First-principles data

r²SCAN+SOC run on hexagonal Cs₃Te₂S in P-62m finished: valence spin splitting = 0.00 meV, conduction spin splitting = 0.00 meV